First-principles data

[r2SCAN+U] Mg₃Fe₂O₇ in Cmc2₁, orthorhombic: elastic constant (C11) = 286 GPa, elastic constant (C12) = 93.8 GPa, elastic constant (C13) = 116 GPa, elastic constant (C22) = 280 GPa, elastic constant (C23) = 88.2 GPa, elastic constant (C33) = 277 GPa
[DFT (r2SCAN)] V₄Al₂₃ in P6₃/mmc, hexagonal: bulk modulus = 108 GPa
[r2SCAN+rVV10] 1T-TiTe₂: plasma frequency = 2.73 eV, rms Fermi velocity = 4.26 ×10⁵ m/s, resistivity times mean free path = 30.6 ×10⁻¹⁶ Ω m², lowest plasma frequency = 1.87 eV, highest plasma frequency = 3.07 eV, resistivity times mean free path along best axis = 24.4 ×10⁻¹⁶ Ω m²
[r2SCAN+U] Ca₄FeO₅ in C2/m, monoclinic: hole mass (at 5° from the normal to the ab plane) = 20 m_e, hole mass (along b) = 31 m_e
[DFT (r2SCAN)] ZnGeF₆ in R3̄, rhombohedral: mean electron mass = 0.54 m_e
[DFT (r2SCAN)] Pt₂Cu₅Au₂ in C2/m, monoclinic: states at Fermi level with spin-orbit coupling = 0.39 per eV per atom
[GW (G0W0 from r2SCAN)] CsAuS in Cmcm: calculated least direct gap = 3.69 eV, quasiparticle weight at valence top = 0.77, quasiparticle weight at conduction bottom = 0.83, calculated band gap with spin-orbit coupling = 3.29 eV, calculated least direct gap with spin-orbit coupling = 3.53 eV
[DFT (r2SCAN)] PtCuAl₂ in Fm3̄m, cubic: reflectance (450 nm) = 52 %, reflectance (550 nm) = 54 %, reflectance (633 nm) = 51 %, reflectance (650 nm) = 49 %